Simulation summary

hybrid DFT (HSE06) run on α-quartz SiO2, point defect C_Si, charge +1, spin 1/2, about C1 symmetry, nucleus: Si with 4 O at 1.61 to 1.62 Å, 3.49 Å from the atom with the most spin (remark: the isotropic part lacks core polarization) finished: ²⁹Si HFC Axx (principal value of smallest magnitude) = 0.84 MHz, ²⁹Si A-tensor principal component of second-largest magnitude = 2.16 MHz, ²⁹Si principal hyperfine coupling constant of largest magnitude = 2.27 MHz
hybrid DFT (HSE06) run on diamond cubic Si [Fd-3m, No. 227], point defect Cr_Si, charge -1, spin 3/2, about C3v symmetry, nucleus: Si with 4 Si at 2.32 to 2.36 Å, 3.8 Å from the atom with the most spin, mean of 3 alike (remark: the isotropic part lacks core polarization) finished: ²⁹Si HFC Axx (principal value of smallest magnitude) = -2.38 MHz, ²⁹Si A-tensor principal component of second-largest magnitude = -2.94 MHz, ²⁹Si principal hyperfine coupling constant of largest magnitude = -3.28 MHz
hybrid DFT (HSE06) run on β-Si3N4, B_Si-C_N, charge +1, spin 1/2, on the N site with 3 Si at a mean 1.73 Å, about C1 symmetry, nucleus: Si with 4 N at 1.70 to 1.91 Å, 2.71 Å from the atom with the most spin (remark: the isotropic part lacks core polarization) finished: ²⁹Si HFC Axx (principal value of smallest magnitude) = -18.0 MHz, ²⁹Si A-tensor principal component of second-largest magnitude = -18.4 MHz, ²⁹Si principal hyperfine coupling constant of largest magnitude = -24.5 MHz
hybrid DFT (HSE06) run on 4H-SiC [P63mc], Ti on Si's site next to a vacancy of C, 4H polytype, charge +1, spin 1/2, on the hexagonal site of C and the quasi-cubic site of Si, about Cs symmetry, nucleus: Si with 3 C at 1.86 to 1.87 Å, 2.82 Å from the atom with the most spin (remark: the isotropic part lacks core polarization) finished: ²⁹Si HFC Axx (principal value of smallest magnitude) = -52.9 MHz, ²⁹Si A-tensor principal component of second-largest magnitude = -54.1 MHz, ²⁹Si principal hyperfine coupling constant of largest magnitude = -118 MHz
hybrid DFT (HSE06) run on zinc-blende Si0.5Ge0.5 [F-43m, No. 216], point defect Cu_i, an ordered alloy, charge 0, spin 1/2, about Td symmetry, nucleus: Si with 4 Ge at 2.40 Å, 9.9 Å from the atom with the most spin, mean of 12 alike (remark: probably depends on the cell's size; the isotropic part lacks core polarization) finished: ²⁹Si HFC Axx (principal value of smallest magnitude) = -3.59 MHz, ²⁹Si A-tensor principal component of second-largest magnitude = -3.77 MHz, ²⁹Si principal hyperfine coupling constant of largest magnitude = -4.85 MHz